{"formula": "amorphous gallium-zinc oxide (1:2 Ga:Zn)", "case": "O atom (bonded to 1 Ga and 3 Zn; 3.49 Å from the defect) at an O vacancy (charge +2; the missing O was bonded to 2 Ga and 1 Zn; nearest metals Zn at 2.8 Å, Ga at 2.9 Å, Ga at 3.0 Å, Zn at 3.0 Å and Ga at 3.3 Å)", "xc": "LAK on r²SCAN geometries", "remark": "such values missed their lab check; a learned potential made the glass; includes a lasting rearrangement of the glass", "C_Q (e²qQ/h) of ¹⁷O [MHz]": 2.06}
{"formula": "gaseous Zn(CF3)2", "case": "name: bis(trifluoromethyl)zinc", "xc": "binary-encounter-Bethe (BEB) theory on Hartree-Fock orbitals with an ωB97M-V threshold", "remark": "this method missed its lab check; its ionization threshold is unsure", "maximum total electron-impact ionization cross section [Å²]": 10.8}
{"formula": "InGaZnO4", "sg": "P2/m", "case": "Ga on Zn's site next to Li on Zn's site, Ga and Zn ordered in rows, charge +1, spin 1/2, about C1 symmetry, nucleus: Ga with 5 O at 1.87 to 2.12 Å, 1.92 Å from the atom with the most spin", "xc": "PBEsol on HSE06 geometries", "remark": "the isotropic part lacks core polarization", "A_iso(⁶⁹Ga) [MHz]": -67.7, "axial hyperfine coupling constant b of ⁶⁹Ga (with A∥ = a + 2b) [MHz]": -0.95}
{"formula": "the gas-phase ion-pair formation e⁻ + NbCl4(OtBu) → NbCl3(OtBu)⁺ + Cl⁻ + e⁻", "xc": "PBE0-D3(BJ)//ωB97X-D3(BJ)", "remark": "not checked against measurements", "reaction threshold energy from thermochemistry at 0 K [eV]": 6.41}
{"formula": "SiH3CH3* → SiH2CH3* + H* on Si-terminated C54-TiSi2(111) with 10.3 Cl/nm² preadsorbed", "case": "1.36 nm² cell", "xc": "r²SCAN+rVV10//rev-vdW-DF2", "remark": "the same calculation in rev-vdW-DF2 missed its lab check on clean surfaces' barriers; the surface itself rearranges; the layer rearranges into a lower form than its reference; the layer has a lower arrangement that the search missed; the barrier may be too high, as the path starts above the reactants' lowest state; counts from the reactant's rearranged layer; the top may be too high, as its layer is in a higher form than the reactant's; may include a further rebuilding of the surface", "activation energy from the adsorbed reactant [eV]": 1.61}
{"formula": "LaLuO3 crystallized in a perovskite lattice", "case": "(110) film at +2% biaxial strain, space group Pnma, pseudocubic axes a ≤ b, single domain at 0 K and fixed strain", "xc": "GGA-PBEsol", "remark": "not checked against measurements", "isotropic average of the static dielectric tensor": 30.9, "zero-frequency dielectric constant for E ⊥ film plane": 29.6, "total (electronic + ionic) dielectric constant along a": 28.1, "ε_b(0)": 28.1, "static permittivity parallel to the c axis": 36.4}
{"formula": "OH-terminated bixbyite In2O3(111) with a bridging OH density of 3.4 nm⁻²", "case": "S atom (in SH; bonded to H, and to 2 In of the surface) of the adsorbed product of the step OH* + H2S → SH* + H2O, coverage 0.56 per nm²", "xc": "PBEsol ΔSCF on r²SCAN+rVV10 geometries", "remark": "not checked against measurements; the product may have lower forms", "ΔBE(S 2p3/2) vs. gas-phase H2S (reference S bonded to 2 H) [eV]": -3.68}
{"formula": "neutral hydrolysis in water of the Zr–O bond in the Zr silicate cluster model ZrF3–OSi(OH)3", "case": "3 further explicit waters, in pure water, hydrolysis", "xc": "PBE0-D3(BJ)/SMD//B3LYP-D4", "remark": "this method missed its lab check; includes the metal's uptake of water; the metal may hold too few waters; forms with a further bridge, which can be much lower, were left out", "ΔG_RC relative to isolated reactants (T = 25 °C) [kJ mol⁻¹]": -65.4, "Gibbs free energy of activation for Zr–O bond cleavage at 25 °C relative to the separated reactants [kJ mol⁻¹]": -7.0, "relative Gibbs energy of the post-reaction complex (25 °C, separated reactants as zero) [kJ mol⁻¹]": -39.7}
{"formula": "single-layer AgAlP2Se6 with the CuInP2S6 structure", "case": "relaxed from a polar start, dipole pointing up", "xc": "DFT-LDA", "remark": "not checked against measurements; it has no polar well", "E_VBM − E_vac (top side) [eV]": -5.547, "conduction band minimum relative to the top vacuum level [eV]": -4.077}
{"formula": "O2/β-Si3N4(0001) with 6.0 Cl nm⁻² and 6.0 NH nm⁻²", "case": "coverage 0.67 per nm², intact", "xc": "ωB97M-V//r²SCAN+rVV10", "remark": "not checked against measurements", "E_ads (negative for stable adsorption) [eV]": -0.10}
{"formula": "amorphous indium-gallium oxide (1:1 In:Ga)", "case": "O atom (neighbours Ga at 1.85 Å (which has 4 O), Ga at 1.88 Å (5 O), In at 2.21 Å (5 O); 3.9 Å from the defect) at an O vacancy (charge +2; the missing O was bonded to 2 In and 1 Ga; nearest metals In at 2.1 Å, In at 2.7 Å, Ga at 3.0 Å, Ga at 3.0 Å and Ga at 3.2 Å)", "xc": "LAK on r²SCAN geometries", "remark": "such values missed their lab check; a learned potential made the glass; includes a lasting rearrangement of the glass", "C_Q (e²qQ/h) of ¹⁷O [MHz]": -3.64, "electric field gradient asymmetry parameter": 0.64}
{"formula": "parallel bilayer of CdI2-type CaBr2 in AbC BcA stacking", "case": "sites lettered from the bottom, anions in capitals", "xc": "HSE06 on r²SCAN+rVV10 geometries", "remark": "not checked against measurements", "theoretical band gap [eV]": 6.09}
{"formula": "the reaction 22 TiSi(s) + Ti(C6H6)2(g) → 11 TiSi2(s) + 12 TiC(s) + 6 H2(g)", "xc": "optB88-vdW//rev-vdW-DF2", "remark": "this method missed its lab check, putting depositions too far uphill", "electronic energy change of the reaction, ΔE [eV]": -7.10, "reaction free energy at 200 °C with each gas at 1 bar [eV]": -11.39, "reaction free energy at 300 °C with each gas at 1 bar [eV]": -11.97, "reaction free energy at 400 °C with each gas at 1 bar [eV]": -12.55}
{"formula": "pre-reaction complex of the gas-phase insertion TiF4 + SiHCl → Ti(SiHClF)F3", "case": "singlet", "xc": "ωB97X-D3(BJ)", "ΔS(298 K, 1 bar) relative to separated reactants [J/(mol K)]": -148.0, "length of the additional Ti-Cl bond between the two reactants [Å]": 2.36, "Mayer bond index of the additional Ti–Cl bond joining the two reactants": 0.70, "Hirshfeld fragment charge (first reactant) [e]": -0.05}
{"formula": "non-crystalline Zr2Al2O7", "case": "one H2 molecule", "xc": "r²SCAN+rVV10", "remark": "not checked against measurements; a learned potential made the glass; for the intact gas, which may also react with the glass", "dissolution energy at the most favourable site (referenced to the free gas, negative for binding, 5-cell median) [eV]": 0.12, "dissolution energy at the most favorable site including zero-point energy (referenced to the free gas, negative for binding, median across 5 cells) [eV]": 0.31}
{"formula": "InAlP2(P-4m2):O_P 3.12%, 6.8×10²⁰ cm⁻³", "case": "ordered alloy, periodic array of neutral dopants, at the undoped r2SCAN lattice, no spin-orbit coupling", "xc": "r²SCAN", "remark": "not checked against measurements", "VBM shift upon doping, with host-core alignment [eV]": -0.054, "spectral weight retained by the valence band edge [%]": 91, "proportion of the VBM wavefunction residing on O [%]": 0.8, "valence-band-edge spin splitting ΔE_v (minority − majority) [eV]": 0.011, "CBM energy of the doped crystal relative to the pristine CBM, after alignment at the host cores [eV]": 0.077, "band-unfolding weight of the CBM state [%]": 86}
{"formula": "hydroxylated monoclinic HfO2(-111), with 2.3 terminal OH and 2.3 bridging OH per nm²", "case": "C atom (in C9H23HfN3; bonded to H, N and C) of the adsorbed product of the step O-Hf(NEtMe)3* + O → O-Hf(NEtMe)2(NMeCHMe)* + OH (earlier: Hf(NEtMe)4 binds at O-H and loses NEtMe as HNEtMe), coverage 0.76 per nm²", "xc": "r²SCAN on r²SCAN+rVV10 geometries", "remark": "the product may have lower forms", "ground-state Bader charge of C [e]": 0.41, "final-state partial charge on C from Bader analysis, including the charge of the core hole [e]": -0.63, "ground-state μ_spin(C) [μ_B]": 0.35, "C atomic spin moment (core-hole state) [μ_B]": 0.29, "number of electrons gained by the adsorbate on core-hole formation from Bader analysis, which overestimates the charge transfer": 0.20}
{"formula": "H2_ads → 2 H_ads on Mo(110) (NH precoverage = 12.5 nm⁻²)", "case": "1.12 nm² cell", "xc": "optB88-vdW//rev-vdW-DF2", "remark": "the same calculation in rev-vdW-DF2 missed its lab check on clean surfaces' barriers; it binds differently on the clean surface", "ΔΔE_TS (covered − clean, each vs. gas phase) [eV]": 0.29}
{"formula": "gas-phase ion-pair formation e⁻ + LaCl2(OEt) → LaCl(OEt)⁺ + Cl⁻ + e⁻", "xc": "r²SCAN-D4//ωB97X-D3(BJ)", "remark": "not checked against measurements", "reaction threshold energy from thermochemistry at 0 K [eV]": 6.94}
{"formula": "Si(001) with an overlayer of Si3N4", "case": "Si atom (bonded to 1 N at 1.78 Å and 3 Si at 2.36 to 2.55 Å; 2.5 Å from the defect's centre; 1.5 Å into the Si from the interface) at a Si vacancy (charge -1; spin moment 1 μB; 3.8 Å into the Si from the interface) in a stack", "xc": "r²SCAN ΔSCF on HSE06 geometries", "remark": "atoms' shifts narrowly missed their lab check; one small model of the interface; the mean of any spin-split line; atoms move off their sites; the frozen core made Si's shifts 12% too large in test molecules", "change in the same atom's Si 2p binding energy on introducing the defect [eV]": 0.53}
{"formula": "product-side complex in the gas-phase protolytic ligand exchange HfH2(CH3O)2 + H2 → HfH3(CH3O) + CH3OH", "case": "singlet", "xc": "PBE0-D3(BJ)//ωB97X-D3(BJ)", "remark": "not checked against measurements", "H(298 K) − ΣH(free reactants, 298 K) [kJ mol⁻¹]": 108.5}
{"formula": "ZrO2/SiO2/Si(001)", "case": "O atom (bonded to 1 Si at 1.61 Å and 1 Zr at 2.05 Å with an angle of 95°; 2.1 Å from the defect's centre; 2.4 Å into the amorphous SiO2 from the SiO2/ZrO2 interface nearest the channel's upper face) at interstitial H (charge -1; 2.8 Å into the amorphous SiO2 from the Si/SiO2 interface at the channel's upper face) in a stack", "xc": "r²SCAN ΔSCF on HSE06 geometries", "remark": "atoms' shifts narrowly missed their lab check; one small model of the interface; atoms move off their sites", "O 1s core-level shift (CLS) referenced to the mean binding energy within the a-SiO2 on the channel's upper side in the absence of the defect [eV]": -2.27}
{"formula": "hydroxyl-terminated α-Al2O3(0001) (15.3 μ-OH/nm²)", "case": "band of the bend of OH bonded to two Al and Ru (the 2nd highest in wavenumber of 3 such; one mode per cell) at the reacting site after the step O-H* + Ru(EtCp)2 → O-Ru(EtCp)* + EtCpH, 1.4 nm² cell", "xc": "r²SCAN+rVV10", "remark": "such values missed their lab check in r2SCAN+rVV10; the product may have lower forms", "harmonic frequency [cm^-1]": 1036, "harmonic band position after H → D exchange [cm^-1]": 770}
{"formula": "Pca2_1 ZrO2 (001) slab in vacuum (6 cation layers)", "case": "polar axis c, 1×2 cell, with 2 × (OH⁻ added on the positive face and H⁺ added on the negative face), doped with 1 Be for Zr and 1 O vacancy per 53 Å² cell, dopants in the outermost cation layer at the polarization's negative face", "xc": "r²SCAN+rVV10", "remark": "this method missed its lab check; includes a rearrangement of a face with the dopants in the middle", "energy change on moving Be from the film's middle to the site, negative if favorable [eV per Be]": -1.348}
{"formula": "amorphous gallium-zinc oxide (1:1 Ga:Zn)", "case": "Zn atom (bonded to 4 O; 3.46 Å from the defect) at an O vacancy (charge 0; the missing O was bonded to 2 Ga and 1 Zn; nearest metals Ga at 1.2 Å, Ga at 1.6 Å, Zn at 2.1 Å, Zn at 2.8 Å and Ga at 3.2 Å)", "xc": "LAK on r²SCAN geometries", "remark": "such values missed their lab check; a learned potential made the glass", "⁶⁷Zn NMR quadrupolar coupling parameter C_Q [MHz]": -28.5}
{"formula": "ZrO2:La,Cl (antipolar Pbca, La = 3.12% of cations, Cl = 1.56% of anions)", "case": "stress-free, one quasi-random Zr31LaO63Cl cell", "xc": "DFT-LDA", "remark": "not checked against measurements", "shortest edge length of the pseudo-cubic unit cell [Å]": 5.015, "intermediate pseudo-cubic cell parameter [Å]": 5.061, "largest pseudocubic lattice parameter [Å]": 5.241}
{"formula": "loss of one I atom from adsorbed AlCl2I to the surface, forming AlCl2* and I*, on Al-terminated Ni2Al3(10-11)", "xc": "rev-vdW-DF2", "breaking Al-I bond distance at the TS [Å]": 3.67, "transition-state imaginary-mode wavenumber with immobile slab atoms, sign dropped [cm^-1]": 24, "net Bader charge of the adsorbate at the transition state [e]": -1.45, "E_ZPE(TS) − E_ZPE(IS) [eV]": -0.01}
{"formula": "missing oxygen atom with 2 added hydrogen atoms near the GaN(0001)/Al2O3 interface", "case": "0.8 Å into the amorphous Al2O3 from interface 1, the Ga face, (0001), of GaN against Al2O3", "xc": "HSE", "remark": "one site in one model; a metastable level; the passivant doesn't stay bonded at the defect; this method missed its lab check", "+3/+2 CTL relative to the GaN VBM [eV]": 0.02}
{"formula": "Pca2_1 Hf0.5Zr0.5O2 (001) slab in vacuum (6 cation layers)", "case": "polar axis c, Hf and Zr in alternate planes, with 2 × (O added as a peroxide) on each face per 26 Å² cell, faces named by its polarization as cut", "xc": "r²SCAN+rVV10", "remark": "not checked against measurements; the film left that phase as it relaxed, and what it became depends on the search", "mean bond length of peroxide O bound to 1 cation (at the polarization's positive face) [Å]": 2.02, "mean Bader charge of peroxide O bound to 1 cation (at the polarization's positive face) [e]": -0.51}
{"formula": "α-cristobalite SiO2(101) surface with 4.9 single silanol groups per nm²", "case": "band of the O-H stretch of OH bonded to Si (2 modes per cell) at the reacting site after the step O-Hf(C5H5)2Cl* + H2O → O-Hf(C5H5)2(OH)* + HCl (earlier: HfCp2Cl2 binds at O-H and loses Cl as HCl), 1.6 nm² cell", "xc": "r²SCAN+rVV10", "remark": "such values missed their lab check in r2SCAN+rVV10; the product may have lower forms", "lowest harmonic frequency in the band [cm^-1]": 3808, "max. harmonic freq. in the band [cm^-1]": 3821, "band position in the harmonic approximation with the electric vector perpendicular to the surface [cm^-1]": 3818, "band position (harmonic, electric vector parallel to the surface) [cm^-1]": 3813}
{"formula": "uncovered (0001) face of cobalt", "case": "C atom (bonded to H, 2 C and Hf; one of 10 alike) of intact adsorbed HfCp2Cl2, coverage 1.19 per nm²", "xc": "r²SCAN ΔSCF on r²SCAN+rVV10 geometries", "remark": "its lab check passed, but had no case like this; the hole is probably overscreened in this small cell; a charge-transfer final state, so the main line may lie higher", "C 1s binding energy (referenced to the Fermi level, calibrated to one measured line) [eV]": 285.11}
{"formula": "GaP", "case": "Zn_Ga-S_P associate, charge 0, atom: S with 3 Ga at 2.40 to 2.41 Å and 1 Zn at 2.49 Å, part of the defect", "xc": "r²SCAN", "ground-state Bader charge of S [e]": -0.88}